Calculated properties

CrSiTe3 in R-3, +2.4% uniaxial strain along [1-100] by rVV10 => cell volume per atom 28.7 A^3/atom